DFT results

## In1 Na1 S2 in R-3m, ε_biax = +3% in the (0001) plane
HSE06@PBE results
calculated smallest direct gap: 2.863 eV

## Cd1 Hg1 S4 Sn1 in I-4
PBE results
mean electron mass: 0.16 m_e

## RuNbO4 in Cmmm
SCAN results
remark: doubtful: it includes the strain energy of another functional's geometry
energy of formation: -2.11 eV/atom

## Cd1 P4 Pd1 in Pc, in the unit cell of PdZnP4
PW91 results
calculated band gap: 0.31 eV